DFT results

Crystal & Case & Theory & Remark & Result \\
\hline
amorphous In-Zn-O with In:Zn = 2:1 & Zn atom (bonded to 4 O at 1.90 to 2.09 Å) (the lower in coupling of 2 such), defect-free, quenched sample 7 & r²SCAN with semicore states & such values missed their lab check; a learned potential made the glass & nuclear quadrupole coupling constant C_Q of ⁶⁷Zn -25.9 MHz \\
wurtzite gallium(III) nitride & Cd$_{\mathrm{Ga}}$–Cd$_{\mathrm{Ga}}$ center, charge +1, spin 3/2, about C1 symmetry, nucleus: Ga with 4 N at 1.94 to 1.95 Å, 3.85 Å from the atom with the most spin, mean of 2 alike & r²SCAN on HSE06 geometries & the isotropic part lacks core polarization; in a test radical the isotropic part was over 25% off the all-electron value & ⁶⁹Ga isotropic hyperfine coupling -23.2 MHz; anisotropic part (A∥ − a$_{iso}$)/2 of the ⁶⁹Ga hyperfine interaction 0.40 MHz \\